{"compound": "Cd13K", "space_group": "Fm-3c, #226", "system": "indium incorporated on the cadmium sublattice (12-fold site), 1 in every 26 substituted", "method": "PBE", "remark": "doubtful: the k-mesh, or the interpolation on it, may be too coarse", "N(E) within ~0.4 eV of E_F [states/eV per atom]": 0.229}
{"compound": "TiZr2N3", "space_group": "P2/m, #10", "system": "niobium incorporated on the zirconium sublattice (site 2 of 3), with 12.5% niobium", "method": "PBEsol", "N(E) within ~0.4 eV of E_F [states/eV per atom]": 0.384}
{"compound": "bcc iron", "space_group": "Im-3m, #229", "method": "LDA", "N(E) within ~0.4 eV of E_F [states/eV per atom]": 1.029, "spin polarisation near the Fermi level [%]": 29.81, "highest spin moment of any atom [Bohr magnetons]": 2.006, "experiment": "ordered moment 2.2 μB (for Fe, polarized neutron diffraction)"}
{"compound": "TiGa", "space_group": "R-3m, #166", "method": "r2SCAN", "N(E) within ~0.4 eV of E_F [states/eV per atom]": 1.013}
{"compound": "NiMoSi", "space_group": "F-43m, #216", "system": "arsenic incorporated on the silicon sublattice, 1 in every 8 substituted", "method": "PBE", "N(E) within ~0.4 eV of E_F [states/eV per atom]": 0.989, "spin polarisation near the Fermi level [%]": 14.91, "net spin magnetic moment per cell [Bohr magnetons]": 12.97, "highest spin moment of any atom [Bohr magnetons]": 1.217}
{"compound": "TiSn3S4Te3Se", "space_group": "Cm", "method": "LDA", "N(E) within ~0.4 eV of E_F [states/eV per atom]": 0.345, "E_mix (ref. TiSn3S4Te4 and TiSn3S4Se4, both R3m) [meV/atom]": -7.300}
{"compound": "ReWO6", "space_group": "Pmma, #51", "system": "arsenic incorporated on the oxygen sublattice (site 1 of 5), with 4.17% arsenic", "method": "PBEsol", "N(E) within ~0.4 eV of E_F [states/eV per atom]": 0.214}
{"compound": "TiZrSi2Ge2", "space_group": "P2, #3", "system": "tungsten incorporated on the zirconium sublattice (next to 6 Ge and 4 Si), 1 in every 4 substituted", "method": "PW91", "N(E) within ~0.4 eV of E_F [states/eV per atom]": 0.300}
{"compound": "NiO", "system": "sheet", "method": "PBE", "N(E) within ~0.4 eV of E_F [states/eV per atom]": 0.851, "spin polarisation near the Fermi level [%]": -47.63, "highest spin moment of any atom [Bohr magnetons]": 0.923}
{"compound": "C15 Zn2Zr", "method": "r2SCAN", "remark": "doubtful", "N(E) within ~0.4 eV of E_F [states/eV per atom]": 0.921}
{"compound": "NaBi", "space_group": "P4/mmm", "system": "neutral Na vacancy, 32-atom cell", "method": "LDA", "N(E) within ~0.4 eV of E_F [states/eV per atom]": 0.428}
{"compound": "TaMoS3Se", "space_group": "P3m1", "system": "Bi substituting for S (site 1 of 3), 1 in 12", "method": "r2SCAN+rVV10", "N(E) within ~0.4 eV of E_F [states/eV per atom]": 0.266}
{"compound": "cubic Laves phase Ni2Zr", "system": "cobalt incorporated on the nickel sublattice, 1 in every 16 substituted", "method": "RPBE", "N(E) within ~0.4 eV of E_F [states/eV per atom]": 1.013}
{"compound": "WTaN2", "space_group": "Pmm2, #25", "system": "carbon incorporated on the nitrogen sublattice (next to 2 Ta and 4 W), with 16.7% carbon", "method": "LDA (VWN)", "N(E) within ~0.4 eV of E_F [states/eV per atom]": 0.306}
{"compound": "Pt2SrBaAs2", "space_group": "P-3m1, #164", "system": "lutetium incorporated on the barium sublattice, 1 in every 4 substituted", "method": "PBE", "N(E) within ~0.4 eV of E_F [states/eV per atom]": 0.446}
{"compound": "NiPtGeSi", "space_group": "Pmn21, #31", "method": "r2SCAN", "N(E) within ~0.4 eV of E_F [states/eV per atom]": 0.277}